First-principles data

Calculations on (Y, P) co-doped monoclinic Hf0.5Zr0.5O2 (P21/c) with 6.25% Y and 6.25% P on the cation sites (fully relaxed Hf14Zr14Y2P2O64 supercell, one special quasi-random structure) with r2SCAN+rVV10 yield an average effective coordination number of P of 4.0, an average first-shell bond length of P of 1.555 Å, an average effective coordination number of O of 3.0 and an average first-shell bond length of O of 2.055 Å.